First-principles data

## monoclinic hafnium(IV) oxide, complex formed by substitutional aluminum on the hafnium site and fluorine in an interstitial position
r²SCAN results
remark: Al_Hf–F_i(0) can rearrange into a lower defect; Al_Hf–F_i can rearrange into a lower defect
metastable transition level above valence band (0/-1): 1.31 eV